DFT results

IrCp(CO)₂-based thermal ALD of Ir on the Ir(211) substrate with O2 as the reactant gas, doses: 10 Pa for 2 s then 100 Pa for 10 s, with 5 s purges; a mean-field microkinetic model on rev-vdW-DF2 (worse than guessing on published processes) (remark: this model missed its lab check; every site acts as a step edge in the model; the precursor already loosens a ligand as it lands; the model has no sink for the precursor's carbon, so any that stays limits growth; no growth of Ir, with solid IrO2 favoured; that may be false, as this functional puts deposition too far uphill); net GPC (Ir, 200 °C): 0.00 atoms/nm²
thermal ALD of IrSi on its own Si-terminated (011) facet (lattice parameters c > a > b) with Ir(acac)(CO)2 in the first half-cycle and SiH2Cl2 in the second, doses: 10 Pa for 2 s then 100 Pa for 10 s, with 5 s purges, acac: acetylacetonate; a mean-field microkinetic model on r²SCAN+rVV10//rev-vdW-DF2 (worse than guessing on published processes) (remark: this model missed its lab check; growth from the precursor alone may be false; the precursor already loosens a ligand as it lands; the model has no sink for the precursor's carbon, so any that stays limits growth; some by-products' volatility is assumed; saturation is unsure, as dense layers rebuild the surface; no growth of IrSi, with solid SiO2 favoured; that may be false, as this functional puts deposition too far uphill); net GPC (Ir, 100 °C): 0.00 atoms/nm²; net GPC (Si, 100 °C): 0.00 atoms/nm²